Calculated properties

crystal, space group, case, functional, remark, formation enthalpy [eV]
V2CrCo, No. 123, "Vac_Cr⁰ defect, 32-atom cell, from the pure elements", SevenNet-l3i5 (machine-learned potential), doubtful: it relaxed to a cell whose proportions differ from the given one's by over 8%, 2.22